{"compound": "La2NiZnO6", "space_group": "C2/m", "method": "vdW-DF-cx", "atomic volume [Å³/atom]": 11.5}
{"compound": "HfMoPtS6", "space_group": "Cm", "method": "r²SCAN+rVV10", "atomic volume [Å³/atom]": 19.8}
{"compound": "C26H18Se2", "space_group": "P-1, triclinic", "system": "at p = 0.5 GPa", "method": "HSE06+D3(BJ)", "remark": "doubtful", "CBM effective mass [m_e]": 7.57}
{"compound": "MgCrF5", "space_group": "C2/c", "method": "r²SCAN", "formation energy [eV/atom]": -3.37}
{"compound": "Sc3CoGa3Ge2", "space_group": "P-62m", "system": "+1.5% uniaxial strain along [1-100]", "method": "HSE12s", "density of electronic states g(E) within roughly 0.2 eV on either side of the Fermi level [states/eV per atom]": 0.209, "strain-induced change in total energy [meV atom⁻¹]": 1.883, "stress along the uniaxial loading direction (positive for tension) [GPa]": 2.386}
{"compound": "HgInTeI", "space_group": "P3m1", "system": "+1.6% biaxial strain in the (0001) plane, other dimensions held", "method": "optB88-vdW", "strain-induced change in total energy [meV atom⁻¹]": 3.344, "mean in-plane stress (negative in compression) [GPa]": 0.825}
{"compound": "Mg3InTe4", "space_group": "Cmmm", "method": "r²SCAN", "formation energy [eV/atom]": -0.80}
{"compound": "Hf3Pt", "space_group": "Pm-3n", "method": "SevenNet-l3i5 (machine-learned potential)", "atomic volume [Å³/atom]": 19.6}
{"compound": "MnFe2Co4Pt2", "space_group": "P3m1", "system": "+2% biaxial strain in the (0001) plane", "method": "rev-vdW-DF2", "total magnetic moment per atom [μB per atom]": 1.69}
{"compound": "GaNbO4", "space_group": "C2/m", "system": "+1.5% uniaxial strain along [100]", "method": "PET-OMat-S (machine-learned potential)", "strain-induced change in total energy [meV atom⁻¹]": 1.262, "stress along the uniaxial loading direction (positive for tension) [GPa]": 2.085}
{"compound": "Au2TaSe", "space_group": "R-3m, rhombohedral", "method": "HSE", "lowest zone-centre optic mode frequency (negative when imaginary) [1/cm]": -28.12}
{"compound": "Ba3In2O6", "space_group": "I4/mmm, tetragonal", "system": "ε = +1.5% along [100], all other strain components zero", "method": "r²SCAN", "directionally averaged hole effective mass (harmonic mean) [m_e]": 0.936, "strain-induced change in total energy [meV atom⁻¹]": 1.467, "stress along the uniaxial loading direction (positive for tension) [GPa]": 2.148}
{"compound": "Mn5B2", "space_group": "C2/c, monoclinic", "method": "r²SCAN", "remark": "doubtful", "atomic volume [Å³/atom]": 11.2}
{"compound": "GeI4 (germanium tetraiodide)", "space_group": "I-42m, tetragonal", "method": "rev-vdW-DF2", "theoretical minimum vertical band gap [eV]": 1.503}
{"compound": "C10H6Se2", "space_group": "P-1, triclinic", "method": "r²SCAN+D3(BJ)", "CBM effective mass [m_e]": 1.40}
{"compound": "Nb3B4", "space_group": "Immm, orthorhombic", "system": "uniaxial strain ε = +1.2% along [100]", "method": "r²SCAN", "maximum distance from B to its first-shell neighbors [Å]": 1.859, "mean lateral strain ε_lat [%]": -0.250}
{"compound": "B2Al10AsP7Sb4", "space_group": "Cm, monoclinic", "method": "SevenNet-0 (machine-learned potential)", "formation energy [eV/atom]": -0.24}
{"compound": "Hg3Ag", "space_group": "Pmm2, orthorhombic", "system": "constrained to the Au3Ag lattice", "method": "GGA-PBEsol", "density of electronic states g(E) within roughly 0.2 eV on either side of the Fermi level [states/eV per atom]": 0.228}
{"compound": "HfSnS4", "space_group": "P-4m2, tetragonal", "method": "r²SCAN", "atomic volume [Å³/atom]": 23.3}
{"compound": "AlAuB4", "space_group": "P6/mmm, hexagonal", "system": "at p = 6 GPa", "method": "GGA-PBEsol", "atomic volume [Å³/atom]": 9.1}
{"compound": "CsNaMgPb", "space_group": "Ama2, orthorhombic", "method": "r²SCAN", "density of electronic states g(E) within roughly 0.2 eV on either side of the Fermi level [states/eV per atom]": 0.290}
{"compound": "NbMoW4CN5", "space_group": "Pm, monoclinic", "method": "r²SCAN+rVV10", "density of electronic states g(E) within roughly 0.4 eV on either side of the Fermi level [states/eV per atom]": 0.420}
{"compound": "CdSeO4 (cadmium selenate)", "space_group": "Pmn21, orthorhombic", "method": "GGA-PBEsol", "formation energy [eV/atom]": -0.90, "experimental value": "CdSeO4 (phase not stated): formation enthalpy -633 kJ/mol, or -1.093 eV/atom (single crystal, 298 K)"}
{"compound": "Mg2PtO4", "space_group": "Cmmm", "method": "GGA-PBEsol", "lowest zone-centre optic mode frequency (negative when imaginary) [1/cm]": 153.5, "ε_∞ (isotropic average)": 4.338, "n_∞ (orientational average)": 2.083}